formula	space group	system	functional	remark	surface energy γ [J/m2]	experiment
(110) PtAgCu2 surface	Pmm2	6.6 Å film	DFT-r2SCAN	-	1.29	-
(110) Hg2SeTe surface	Pmc21	7.7 Å film	r2SCAN+D3(BJ)	doubtful: it includes the strain energy of another functional's geometry	0.22	-
(100) HfGeO4 surface	Cmmm	6.6 Å film	PET-OMat-S (machine-learned potential)	-	0.63	-
CdHgSSe	R3m	(11-20) surface, 8.4 Å film	DFT-PBE	doubtful: it includes the strain energy of another functional's geometry	0.19	-
SrSi2	P4332	(001) surface, 8.2 Å film	DFT-r2SCAN	-	0.93	-
(10-10) wurtzite ZnTe surface	-	3.8 Å film	DFT-PBE	-	0.18	ZnTe (F-43m): surface energy 0.56 J/m² ((110) face, fracture energy, fracture experiments)
(100) In5P2As2Sb surface	Imm2	4.4 Å film	MACE-MPA-0+D3(BJ) (machine-learned potential)	-	0.59	-
(10-10) 2H-ZnSe surface	-	10.3 Å film	PET-OMat-S (machine-learned potential)	-	0.27	ZnSe (F-43m): surface energy 0.6 J/m² ((110) face, fracture energy, fracture experiments)